{"formula": "bare amorphous InGaZnO4", "case": "O atom (bonded to H and C; donating an H bond to O) of intact adsorbed HCOOH, coverage 0.86 per nm²", "xc": "HSE06 ΔSCF on r2SCAN+rVV10 geometries", "remark": "not checked against measurements; one small patch, and a learned potential made the glass; at best metastable, as a reacted form is lower", "core-level O 1s binding-energy shift (relative to O bonded to H and C in gaseous HCOOH) [eV]": -0.91}